| crystal | space group | case | functional | result | measured |
|---|---|---|---|---|---|
| monoclinic Ti₃IrSi₄ | Pm | - | DFT (r2SCAN) | density of states N(E) averaged over approximately EF ± 0.2 eV 0.482 states/eV per atom | - |
| monoclinic CoFe | C2/m | - | WC | density of states N(E) averaged over approximately EF ± 0.2 eV 0.891 states/eV per atom; spin polarization ratio near the Fermi energy -63.97 %; maximum atom-resolved spin moment 2.604 μ_B | CoFe (Pm-3m): ordered moment = 2.9 μB (for Fe, ordered alloy, neutron diffraction and magnetometer) |
| Sn3PtSe8 | P-3m1 | +0.8% biaxial strain in the (0001) plane | r²SCAN+rVV10 | strain along the (0001) plane normal -0.991 % | - |
| Ruddlesden–Popper Li₂SrNb₂O₇ | I4/mmm | - | DFT (PBEsol) | ΔHf -2.8 eV per atom | - |